DFT results

When LaScIr (Pnma) is calculated with r2SCAN, the plasma frequency is 2.80 eV, the rms Fermi velocity is 2.69 ×10⁵ m/s, the resistivity times mean free path is 18.6 ×10⁻¹⁶ Ω m², the lowest plasma frequency is 2.52 eV, the highest plasma frequency is 3.10 eV and the resistivity times mean free path along best axis is 15.4 ×10⁻¹⁶ Ω m².
When NiOZr3 (Cmcm, No. 63) is calculated with r2SCAN, the plasma frequency is 3.29 eV, the rms Fermi velocity is 3.28 ×10⁵ m/s, the resistivity times mean free path is 16.0 ×10⁻¹⁶ Ω m², the lowest plasma frequency is 2.81 eV, the highest plasma frequency is 3.90 eV and the resistivity times mean free path along best axis is 12.4 ×10⁻¹⁶ Ω m².
When Pd4SnTe (Cmcm, No. 63) is calculated with r2SCAN, the plasma frequency is 3.42 eV, the rms Fermi velocity is 5.08 ×10⁵ m/s, the resistivity times mean free path is 22.9 ×10⁻¹⁶ Ω m², the lowest plasma frequency is 3.25 eV, the highest plasma frequency is 3.61 eV and the resistivity times mean free path along best axis is 21.9 ×10⁻¹⁶ Ω m².
We ran r2SCAN on TaNbMo (I4mm) and found that its plasma frequency is 6.85 eV, its rms Fermi velocity is 5.92 ×10⁵ m/s, its resistivity times mean free path is 6.86 ×10⁻¹⁶ Ω m², its lowest plasma frequency is 5.39 eV, its highest plasma frequency is 7.47 eV and its resistivity times mean free path along best axis is 5.77 ×10⁻¹⁶ Ω m².
We ran r2SCAN on La5RuSn2 (Pbam, No. 55) and found that its plasma frequency is 2.01 eV, its rms Fermi velocity is 2.37 ×10⁵ m/s, its resistivity times mean free path is 30.8 ×10⁻¹⁶ Ω m², its lowest plasma frequency is 1.84 eV, its highest plasma frequency is 2.23 eV and its resistivity times mean free path along best axis is 23.4 ×10⁻¹⁶ Ω m².
We ran r2SCAN on Al6AuCuY2 (P4mm, No. 99) and found that its plasma frequency is 4.16 eV, its rms Fermi velocity is 7.06 ×10⁵ m/s, its resistivity times mean free path is 21.7 ×10⁻¹⁶ Ω m², its lowest plasma frequency is 3.21 eV, its highest plasma frequency is 4.56 eV and its resistivity times mean free path along best axis is 18.9 ×10⁻¹⁶ Ω m².
We ran r2SCAN on Ca2MgAu3Al4 (P-4m2) and found that its plasma frequency is 5.70 eV, its rms Fermi velocity is 7.29 ×10⁵ m/s, its resistivity times mean free path is 11.5 ×10⁻¹⁶ Ω m², its lowest plasma frequency is 4.89 eV, its highest plasma frequency is 6.06 eV and its resistivity times mean free path along best axis is 10.0 ×10⁻¹⁶ Ω m².
When NiRh3Sr2 (R-3m, No. 166) is calculated with r2SCAN, the plasma frequency is 3.51 eV, the rms Fermi velocity is 3.25 ×10⁵ m/s, the resistivity times mean free path is 15.0 ×10⁻¹⁶ Ω m², the lowest plasma frequency is 2.56 eV, the highest plasma frequency is 3.90 eV and the resistivity times mean free path along best axis is 13.2 ×10⁻¹⁶ Ω m².
When N6Sc5Zr (C2/m, No. 12) is calculated with r2SCAN, the plasma frequency is 4.21 eV, the rms Fermi velocity is 7.79 ×10⁵ m/s, the resistivity times mean free path is 21.9 ×10⁻¹⁶ Ω m², the lowest plasma frequency is 4.12 eV, the highest plasma frequency is 4.37 eV and the resistivity times mean free path along best axis is 20.3 ×10⁻¹⁶ Ω m².
When La7Co2Ga2 (Cmmm) is calculated with r2SCAN, the plasma frequency is 2.69 eV, the rms Fermi velocity is 3.04 ×10⁵ m/s, the resistivity times mean free path is 22.4 ×10⁻¹⁶ Ω m², the lowest plasma frequency is 2.42 eV, the highest plasma frequency is 2.89 eV and the resistivity times mean free path along best axis is 19.9 ×10⁻¹⁶ Ω m².
When AlPd14Sn (P4/mmm, No. 123) is calculated with r2SCAN, the plasma frequency is 4.55 eV, the rms Fermi velocity is 3.52 ×10⁵ m/s, the resistivity times mean free path is 9.84 ×10⁻¹⁶ Ω m², the lowest plasma frequency is 4.26 eV, the highest plasma frequency is 4.69 eV and the resistivity times mean free path along best axis is 9.56 ×10⁻¹⁶ Ω m².
When CsCl-type LaTl (Pm-3m) is calculated with r2SCAN, the plasma frequency is 3.57 eV, the rms Fermi velocity is 4.59 ×10⁵ m/s and the resistivity times mean free path is 24.4 ×10⁻¹⁶ Ω m².
We ran r2SCAN on Co4GaGe3La2 (P-4m2, No. 115) and found that its plasma frequency is 1.87 eV, its rms Fermi velocity is 1.82 ×10⁵ m/s, its resistivity times mean free path is 28.4 ×10⁻¹⁶ Ω m², its lowest plasma frequency is 1.37 eV, its highest plasma frequency is 2.08 eV and its resistivity times mean free path along best axis is 24.1 ×10⁻¹⁶ Ω m².
When B2CDyRh2 (I4/mmm, No. 139) is calculated with r2SCAN, the plasma frequency is 4.67 eV, the rms Fermi velocity is 5.47 ×10⁵ m/s, the resistivity times mean free path is 13.6 ×10⁻¹⁶ Ω m², the lowest plasma frequency is 4.36 eV, the highest plasma frequency is 4.81 eV and the resistivity times mean free path along best axis is 12.9 ×10⁻¹⁶ Ω m².
We ran r2SCAN on AlNi6Sb (P4/mmm, No. 123) and found that its plasma frequency is 1.71 eV, its rms Fermi velocity is 1.35 ×10⁵ m/s, its resistivity times mean free path is 28.4 ×10⁻¹⁶ Ω m², its lowest plasma frequency is 1.21 eV, its highest plasma frequency is 1.92 eV and its resistivity times mean free path along best axis is 23.4 ×10⁻¹⁶ Ω m².
We ran r2SCAN on GaNTa3 (Cmcm, No. 63) and found that its plasma frequency is 3.83 eV, its rms Fermi velocity is 4.61 ×10⁵ m/s, its resistivity times mean free path is 17.5 ×10⁻¹⁶ Ω m², its lowest plasma frequency is 2.53 eV, its highest plasma frequency is 4.98 eV and its resistivity times mean free path along best axis is 11.4 ×10⁻¹⁶ Ω m².